Computed values

1. tetragonal Mo-Co-Al compound MoCo$_{2}$Al [P4/mmm]: PBEsol average volume per atom 12 Å3/atom
2. hexagonal Ti-Cu-Al compound TiCuAl$_{2}$ [P$\bar{6}$m2]: r2SCAN D(E) averaged from about 0.2 eV below to about 0.2 eV above E$_{F}$ 0.423 states/eV per atom, average band velocity magnitude at E$_{F}$ 4.188 10⁵ m/s, G$_{VRH}$ 77.77 GPa, isotropic Young's modulus in the Voigt–Reuss–Hill (VRH) scheme 191.8 GPa, stiffness matrix element C11 194.8 GPa, stiffness matrix element C12 71.11 GPa
3. HfNbN2 [P-6m2]: LDA lowest zone-centre optic mode frequency (negative when imaginary) 148.9 cm^-1
4. tetragonal sodium magnesium arsenide NaMgAs [P4/nmm], +2% (001) biaxial strain, out-of-plane dimension fixed: GW (G₀W₀@PBE) computed energy band gap 1.7 eV
5. tetragonal InAl$_{2}$PAs$_{2}$ [I$\bar{4}$m2]: PET-OMAD-S (machine-learned potential) stiffness matrix element C44 41.09 GPa, Hill-averaged Poisson ratio 0.297, hardness (Vickers, empirical estimate) 4.766 GPa, longitudinal acoustic velocity (polycrystalline average) 5.171 km/s, aggregate shear-wave velocity V$_{S}$ 2.776 km/s, θ$_{D}$^el 321.6 K
6. Pt, under an applied pressure of 10 GPa: LDA D(E) averaged from about 0.2 eV below to about 0.2 eV above E$_{F}$ 1.649 states/eV per atom, average band velocity magnitude at E$_{F}$ 4.677 10⁵ m/s, polarization-averaged intraband plasma energy 9.337 eV, (ρλ)_avg over directions 3.322 10⁻¹⁶ Ω m²; vs experiment: Pt (Fm-3m) at ambient pressure: plasma energy 5.1 eV
7. Ba [I4/mmm]: r2SCAN D(E) averaged from about 0.4 eV below to about 0.4 eV above E$_{F}$ 1.419 states/eV per atom, polarization-averaged intraband plasma energy 2.902 eV, (ρλ)_avg over directions 25.38 10⁻¹⁶ Ω m², total energy with respect to the body-centered cubic phase 0.25 meV/atom
8. antifluorite Rb$_{2}$Te [Fm$\bar{3}$m]: r2SCAN average volume per atom 52 Å3/atom